Calculations on orthorhombic Cl4H2O2Rb2Se (space group No. 36) with r²SCAN yield an electrons per atom (filled shells, Se 4p) of 2.3, a band centre from the valence band top (filled shells, Se 4p) of -4.75 eV, an electrons per atom (filled shells, Cl 3p) of 5.5 and a band centre from the valence band top (filled shells, Cl 3p) of -1.26 eV.

With r2SCAN+rVV10, we obtain for monoclinic AsBO3 (space group No. 14) an electrons per atom (filled shells, B 2p) of 1.1, a band centre from the valence band top (filled shells, B 2p) of -5.26 eV, an electrons per atom (filled shells, As 4s) of 1.5, a band centre from the valence band top (filled shells, As 4s) of -6.96 eV, an electrons per atom (filled shells, As 4p) of 1.7 and a band centre from the valence band top (filled shells, As 4p) of -4.17 eV.